Formula  Symmetry  System  Method  Work function [eV]
PdZr2H2  #139  (100) facet, film thickness 4.7 Å  r2SCAN+D3(BJ)-ATM  3.96